Computed values

Calculations on BaZnOSe (space group P63mc) with r²SCAN yield a net magnetic moment μ of 0.00 μ_B/atom.